crystal & symmetry & system & functional & surface energy γ [J/m²] \\
\hline
ordered CoNiGe0.5Si1.5(110) surface & Fmm2 & 8.8 Å thick film & PET-OMat-S (machine-learned potential) & 1.04 \\
Nb1 Pd1 Si1(010) surface & Pnma & 3.7 Å thick film & r2SCAN+D3(BJ)-ATM & 2.42 \\
ScPd4Au & Cmmm & (100) surface, 4.0 Å film & DFT (PBEsol) & 1.81 \\
In5NP2As2 & Cm & (010) surface, 6.1 Å film & DFT (r2SCAN) & 0.69 \\